{"compound": "BaSrZnP2", "space_group": "Cmc2_1", "method": "HSE06", "volume [Å³/atom]": 26.9}
{"compound": "MgNb2S4(100) surface", "space_group": "Pnnm", "system": "5.7 Å film", "method": "PBEsol", "electron affinity [eV]": 3.79}
{"compound": "In3Ga5N8", "space_group": "Cm", "system": "neutral Ga vacancy (site 3 of 3), 32-atom cell, from the pure elements", "method": "r2SCAN", "E_form [eV]": 7.29}
{"compound": "Ti8Ir2Ga(110) surface", "space_group": "C2/m", "system": "4.1 Å film", "method": "HSE06", "work function [eV]": 3.41}
{"compound": "normal spinel Mg2SnO4", "space_group": "Fd-3m", "method": "r2SCAN", "volume [Å³/atom]": 11.2}
{"compound": "V7Co6(10-11) surface", "space_group": "R-3m", "system": "11.9 Å film", "method": "vdW-DF2", "N(E) within ~0.2 eV of E_F [states/eV per atom]": 1.451}
{"compound": "Mg6Sc6Zr2Ti", "space_group": "Fmmm", "method": "PBEsol", "formation energy [eV per atom]": -0.04}
{"compound": "Ti2Nb8Ge3Si3", "space_group": "P1", "system": "neutral Ge-on-Nb antisite (site 2 of 4), 32-atom cell", "method": "HSE06", "N(E) within ~0.4 eV of E_F [states/eV per atom]": 0.459}
{"compound": "matlockite-type BaFI(100) surface", "space_group": "P4/nmm", "system": "9.2 Å film", "method": "AM05", "ionization potential [eV]": 4.99}
{"compound": "MoP", "space_group": "P3m1", "system": "Au substituting for Mo, 1 in 18", "method": "SOGGA", "N(E) within ~0.4 eV of E_F [states/eV per atom]": 0.395}
{"compound": "Ge2SeTe", "space_group": "Pmc2_1", "method": "rev-vdW-DF2", "formation energy [eV per atom]": -0.12}
{"compound": "VOF2", "space_group": "Imm2", "system": "isolated sheet, 2 layers", "method": "HSE06+D3", "electron affinity [eV]": 5.34}